According to PBEsol, CoIrTiGe (100) in I-4m2 (5.8 Å thin film) has a WF of 4.33 eV.
According to MS1, Ag7Pd2 (0001) in P-31m (20.8 Å thin film) has a WF of 4.42 eV.
At the PBEsol level, IrLi4O5 (100) in I4/m (9.9 Å thin film) (remark: doubtful: the cell's symmetry or starting geometry may have kept it from a lower structure) shows a WF of 5.15 eV.
At the HSE06 level, Zr2Mn2CGe2 (100) in I4/mmm (9.5 Å thin film) shows a WF of 4.01 eV.
According to r2SCAN, the (10-10) surface of HfPtAl in P-62m (6.1 Å film) has a WF of 4.01 eV.
At the HSE06 level, Co7Mn3 (101) in P4/mmm (7.2 Å thin film) (remark: not the ground state; doubtful) shows a WF of 4.17 eV.
At the PBEsol level, Ru3Cr (11-20) in P-6m2 (5.3 Å thin film) shows a WF of 4.56 eV.
According to r2SCAN, the (001) surface of Y3Pt in Pnma (12.9 Å film) has a WF of 3.38 eV.